HF-induced splitting of YCl<sub>2</sub>(H<sub>2</sub>O)-OY(OH)<sub>2</sub>(H<sub>2</sub>O) (Y<sub>2</sub>O<sub>3</sub> model cluster) at its Y–O bond under aqueous conditions, pathway with the entering group first bound to the metal, at 1 M etchant with 3 more explicit waters by PBE0-D3(BJ)/SMD//B3LYP-D4 (remark: this method missed its lab check; the change with temperature is unreliable; the metal has fewer neighbors than in many solids, so may react far more easily than its film; the metal may hold too few waters; ωB97M-V's barriers on metals are below measured ones; forms with a further bridge, which can be much lower, were left out) -> log₁₀(k<sub>TST</sub>/s⁻¹) per bond (80 °C, [etchant] = 1 M) 7.4
hydroxylated wurtzite ZnO(10-10) with 3.0 terminal OH, 3.0 bridging OH and 3.0 H<sub>2</sub>O per nm², with SiF<sub>4</sub> adsorbed, adsorbed as the whole molecule, 0.75 per square nanometre by rev-vdW-DF2//r2SCAN+rVV10 (remark: not checked against measurements) -> adsorption energy (negative if bound) -0.64 eV